DFT results

DFT (LDA) run on Ca2Sc2AlSe6 in No. 12 finished: E_form = -1.66 eV/atom
PET-OMat-S (machine-learned potential) run on ZrTiNb2Si8 in C222 finished: bulk modulus = 151 GPa
DFT-PBEsol run on Ga4AlN2P3 in R3m finished: lowest Γ-point phonon frequency excluding acoustic modes (imaginary reported as negative) = 59.40 1/cm
HSE06+D3 run on CuF3 in No. 12, atomically thin sheet, 2 layers finished: mean nearest-neighbor separation = 1.895 Å, vertical distance between the top and bottom atoms = 6.671 Å, average spacing between adjacent layers = 4.632 Å
DFT (r2SCAN) run on Cs4Co2Se3SF2 in No. 8 finished: cell volume per atom = 23.8 A^3/atom
MS-PBEl run on Ni2GaSi in No. 123, (110) face, 5.9 Å film finished: DOS near E_F (about ±0.2 eV) = 0.435 states/eV per atom
hybrid DFT (HSE06) run on Ca2CoSn8 in No. 123, neutral antisite Sn on the Ca sublattice (Sn_Ca), 33-atom cell, from the pure elements (remark: doubtful: it includes the strain energy of another functional's geometry) finished: E_f = 2.20 eV
hybrid DFT (HSE06) run on SrZn2InGa in Imm2, (100) surface, 8.7 Å film finished: theoretical band gap = 0.00 eV
r2SCAN+SOC run on Ir4Pt5 in I4/mmm, (110) surface, 11.7 Å film finished: DOS near E_F (about ±0.2 eV) = 1.379 states/eV per atom
HISS run on Ag9Cu in P4/m, (110) surface, 4.5 Å film finished: theoretical band gap = 0.00 eV
hybrid DFT (HSE06) run on Co4NiAl5 in No. 123, (110) face, 8.0 Å film finished: DOS near E_F (about ±0.2 eV) = 0.283 states/eV per atom
PET-MAD-S 1.6 (machine-learned potential) run on RhCu3Ga3 in P63/m finished: C44 = 55.80 GPa, Hill-averaged Poisson ratio = 0.341, longitudinal sound speed in the polycrystalline material = 4.477 km/s, polycrystalline transverse sound velocity = 2.199 km/s, Debye temperature from elastic constants = 312.0 K